First-principles data

Cs2LiBiO3 in P213, No. 198 by HSE06 → E_f -1.4 eV/atom
GeS2 in P21/c, No. 14 by HSE06+D3 → E_f -0.4 eV/atom [measured: GeS2 (phase not stated): formation enthalpy = -125.4 kJ/mol (298 K)]
delafossite LuAgO2 by r2SCAN → E_f -2.5 eV/atom
Al4GeP4S in P3m1, No. 156 by HSE06+D3 → E_f -0.6 eV/atom